Calculated properties

PBEsol gives Co4Ga3Pb (space group R-3m) (remark: without LO-TO splitting) an ω<sub>max</sub>(Γ) of 267 cm⁻¹.

MACE-MPA-0 (machine-learned potential) predicts that CuPdTi<sub>2</sub> (space group Pm) (remark: without LO-TO splitting) has an ω<sub>max</sub>(Γ) of 232 cm⁻¹.

HSE06 predicts that Al<sub>2</sub>B<sub>2</sub>NAs<sub>3</sub> (space group Amm2) (remark: without LO-TO splitting) has an ω<sub>max</sub>(Γ) of 703 cm⁻¹.

AM05 gives Rb2NaMnH6 (space group P-3m1) (remark: without LO-TO splitting) an ω<sub>max</sub>(Γ) of 1570 cm⁻¹.